Calculated properties

With GGA-PBEsol, we obtain for Ru3SiGe4 (P3m1, #156) a formation energy of 0.08 eV atom⁻¹. With r²SCAN, we obtain for ScInO3 (R3c, #161) a formation energy of -2.81 eV atom⁻¹.